DFT results

We ran r2SCAN shifted to the HSE06 gap on orthorhombic La3O2F5 (Pnma) and found that its refractive index along the a axis at 589 nm is 1.75, its real part of the refractive index for E ∥ b at 589 nm is 1.73 and its n (E ∥ c, λ = 589 nm) is 1.73. When SrAg2ZnF8 (P-1) is calculated with r2SCAN shifted to the HSE06 gap, the index of refraction at 589 nm for light polarized 51° from the c-axis is 1.56, the index of refraction at 589 nm for light polarized 40° from the c-axis is 1.84 and the principal refractive index at 589 nm (43° from b) is 1.89. When orthorhombic Sc(SeH)Se (Pmn21) is calculated with r2SCAN+rVV10 shifted to the HSE06 gap, the refractive index along the a axis at 589 nm is 2.81, the real part of the refractive index for E ∥ b at 589 nm is 2.55 and the n (E ∥ c, λ = 589 nm) is 3.11. When tetragonal K3NiH5 (P4/mbm) is calculated with r2SCAN shifted to the HSE06 gap, the n_⊥c (λ = 589 nm) is 1.73 and the n (E ∥ c, λ = 589 nm) is 1.72. When trigonal Fr2LiCrCl6 (P-3m1) is calculated with r2SCAN+U+rVV10 shifted to the HSE06 gap, the n_⊥c (λ = 589 nm) is 1.81 and the n (E ∥ c, λ = 589 nm) is 1.82. We ran r2SCAN+rVV10 shifted to the HSE06 gap on orthorhombic Rb5AsSe4Cl2 (Amm2) and found that its refractive index along the a axis at 589 nm is 1.93, its real part of the refractive index for E ∥ b at 589 nm is 1.95 and its n (E ∥ c, λ = 589 nm) is 1.94. When orthorhombic K2CuVSe4 (Fddd) is calculated with r2SCAN+rVV10 shifted to the HSE06 gap, the refractive index along the a axis at 589 nm is 3.36, the real part of the refractive index for E ∥ b at 589 nm is 3.12 and the n (E ∥ c, λ = 589 nm) is 2.77. We ran r2SCAN shifted to the HSE06 gap on SrRhPuO6 (P-31c) and found that its n_⊥c (λ = 589 nm) is 2.91 and its n (E ∥ c, λ = 589 nm) is 2.30.